DFT results

We ran DFT-LDA on Co4PtNi (space group P6/mmm) and found that its density of states within about 0.4 eV of the Fermi level is 1.136 states/eV per atom, its spin polarisation near the Fermi level is -63.46 %, its largest spin moment on one atom is 1.685 μB and its orbital moment of the most magnetic element is 0.045 μB.
When intermetallic Hf2Sn (space group I4/mcm, No. 140) is calculated with PET-MAD-S 1.6 (machine-learned potential), the volume is 22.0 Å³/atom.
When MoSi (molybdenum silicide) (space group Pnma, No. 62) is calculated with HSE06 hybrid DFT (remark: doubtful: the average over energy may be far from the value at the Fermi level itself, and can even change the other way), the density of states within about 0.4 eV of the Fermi level is 0.264 states/eV per atom.
We ran GGA-PBEsol on Y6Ga2CN (space group P4/mmm, No. 123) (1:1 superlattice) and found that its density of states within about 0.4 eV of the Fermi level is 0.319 states/eV per atom.
When intermetallic Os8AlGa (space group P4/m, No. 83) (1:1 superlattice) is calculated with r2SCAN+rVV10, the density of states within about 0.4 eV of the Fermi level is 0.916 states/eV per atom.
We ran r2SCAN meta-GGA on YbNiPtAs2 (ytterbium nickel platinum arsenide) (space group P4/mmm, No. 123) (2:2 superlattice) and found that its density is 10.95 g/cm³, its mean distance to the nearest neighbour is 2.578 Å, its lattice constant a is 4.164 Å, its lattice constant c is 20.17 Å, its mean distance from Ni to its 4 nearest neighbours is 2.354 Å and its mean distance from Pt to its 4 nearest neighbours is 2.520 Å.
We ran PET-MAD-S 1.6 (machine-learned potential) on intermetallic MoWPt4 (space group Pmmm, No. 47) (1:1 superlattice) and found that its bulk modulus is 259 GPa.
We ran HSE12 on In3Ga3As2Sb4 (space group C222, No. 21) (2:2 superlattice) and found that its density of states within about 0.4 eV of the Fermi level is 0.338 states/eV per atom.
When an atomically thin sheet of PbAt2 (two monolayers stacked with a 180° twist, astatine above lead) is calculated with HSE06 hybrid DFT, the calculated band gap is 2.48 eV.
We ran BEEF-vdW on Rh5Sn (space group Cmmm) (remark: doubtful: it includes the strain energy of another functional's geometry) and found that its formation energy is -0.15 eV/atom.
When Rb2SrCaAs2 (rubidium strontium calcium arsenide) (space group P-4m2, No. 115) is calculated with BEEF-vdW, the hole mass (harmonic mean over directions) is 1.134 m_e, the shear modulus (Hill average) is 9.32 GPa, the Young's modulus (Hill average) is 24.01 GPa, the elastic constant C11 is 37.80 GPa, the elastic constant C12 is 5.28 GPa and the elastic constant C13 is 13.10 GPa.
When SrCaMgH6 (strontium calcium magnesium hydride) (space group P3m1, No. 156) (1:1 superlattice) is calculated with r2SCAN meta-GGA, the hole mass (harmonic mean over directions) is 0.490 m_e.